First-principles data

When Al$_{3}$MnGe (space group Pmm2) is calculated with r2SCAN, the density ρ is 4.16 g/cc, the decomposition energy ΔE$_{d}$ (compound minus competing phases) is 110 meV atom⁻¹, the atomisation energy per atom is 3.64 eV/atom and the N(E$_{F}$) is 0.35 per eV per atom.

When NiCaO$_{2}$ (space group Pmmn) is calculated with r2SCAN+U, the K$_{0}$ is 134 GPa.

When SrI$_{2}$ (space group Fm$\bar{3}$m) is calculated with r2SCAN, the density ρ is 4.36 g/cc, the decomposition energy ΔE$_{d}$ (compound minus competing phases) is 54 meV atom⁻¹ and the atomisation energy per atom is 3.34 eV/atom. Experimentally, SrI2 (Pbca) has a density of 4.55 g/cm³ and a cohesive energy of 3.23 eV per atom (heats of formation).

When ilmenite-type MnNiO$_{3}$ is calculated with r2SCAN, the rigidity modulus is 112 GPa and the modulus of elasticity in tension is 287 GPa.

When BiSb2Se5 (space group C2/m) (no spin) is calculated with r2SCAN+rVV10, the heat of formation is -0.3 eV/atom.

When AuCdCF$_{6}$ (space group P2$_{1}$) (non-spin-polarized) is calculated with r2SCAN+rVV10, the volume per atom is 14 Å3/atom.

We ran r2SCAN on Ca9SiSb2N2 (space group P-3m1) and found that its K$_{0}$ is 49 GPa.

When AgZn2InSe4 (space group I-4) is calculated with r2SCAN+rVV10, the density ρ is 5.60 g/cc, the decomposition energy ΔE$_{d}$ (compound minus competing phases) is 11 meV atom⁻¹ and the atomisation energy per atom is 3.15 eV/atom.

When TlLiBr$_{4}$ (space group P2$_{1}$/c) is calculated with DD-r2SCANH with spin-orbit coupling, the E$_{g}$^dir − E$_{g}$ (DD-r2SCANH) is 0.00 eV.

We ran r2SCAN on Ni$_{20}$Co$_{3}$B$_{6}$ (space group Fm$\bar{3}$m) and found that its volume per atom is 10 Å3/atom.

We ran r2SCAN on Ta$_{2}$FeMnSr$_{2}$Ba$_{2}$O$_{12}$ (space group P$\bar{4}$m2) and found that its heat of formation is -3.0 eV/atom.

We ran r2SCAN on the (0001) surface of Cs4LiMgFe2(CN)12 (space group R-3m) and found that its surface formation energy is 0.3 J m⁻².

We ran r2SCAN on Y4CoSi2 (space group Cm) and found that its heat of formation is -0.6 eV/atom.

We ran PBEsol on MgZrV2Ge2 (space group I4mm) and found that its heat of formation is -0.4 eV/atom.

When Au$_{4}$Nb (space group I4/m) is calculated with the learned potential PET-MAD, at its own relaxed structure and not DFT's, the mean atomic volume of the MLFF-optimized structure is 17.56 Å3/atom, the ML-potential energy of formation for structures optimised with the same potential is -0.034 eV/atom and the energy relative to competing phases from a machine-learning potential at its own optimized geometries is 57 meV atom⁻¹.

We ran r2SCAN on MoY (space group P2$_{1}$/c) (remark: the magnetic order is undecided) and found that its largest atomic magnetic moment is 0.32 μ_B, its saturation magnetisation μ_0M_s is 0.04 T, its absolute DOS spin polarization at E$_{F}$ is 2 % and its lowest energy among non-FM spin configurations, referenced to FM is -2 meV per magnetic atom.

When Ni$_{4}$LaCa$_{7}$Li$_{4}$N$_{8}$ (space group P$\bar{4}$) is calculated with r2SCAN, the largest atomic magnetic moment is 0.59 μ_B, the saturation magnetisation μ_0M_s is 0.10 T, the absolute DOS spin polarization at E$_{F}$ is 100 % and the lowest energy among non-FM spin configurations, referenced to FM is 5 meV per magnetic atom.

We ran r2SCAN on Mn$_{2}$Tb$_{2}$O$_{5}$ (space group Cm) and found that its heat of formation is -2.8 eV/atom.

When tephroite (Mn$_{2}$SiO$_{4}$) is calculated with a study of an altermagnet's splitting in HSE06 (with r2SCAN+U's k-mesh correction) (remark: from a coarse k-mesh), the HSE06 mean altermagnetic band splitting is 0.019 eV.

When kesterite-type ZnCu$_{2}$SiS$_{4}$ is calculated with diffusion Monte Carlo on cohesion (with LDA's fixed nodes), the DMC cohesive energy is 3.60 eV/atom.

We ran r2SCAN on ordered In$_{0.25}$Al$_{0.75}$N (space group Pc) and found that its volume per atom is 12 Å3/atom.

We ran r2SCAN+rVV10 on NbTa$_{2}$LaN$_{6}$ (space group P$\bar{1}$) and found that its net magnetization is 0.0 Bohr magnetons per atom.

We ran r2SCAN+rVV10 on Y$_{3}$SbO$_{7}$ (space group P2$_{1}$/c) and found that its heat of formation is -3.2 eV/atom.

We ran r2SCAN on NbTi$_{3}$Ge$_{2}$ (space group P6$_{3}$/mcm) and found that its density ρ is 6.53 g/cc, its decomposition energy ΔE$_{d}$ (compound minus competing phases) is 266 meV atom⁻¹, its atomisation energy per atom is 5.10 eV/atom and its N(E$_{F}$) is 0.70 per eV per atom.